Compound	Space group	Method	Mean atomic volume [Å³/atom]
CaGa2Se2Te2	Cccm, #66	DFT-r2SCAN	28.9
CaLaAuGa	P4/nmm, #129	DFT-r2SCAN	25.5
Si3O4	P21/c	r2SCAN+rVV10	9.5
Ca2Pd3Ga	R-3m, #166	r2SCAN+rVV10	18.5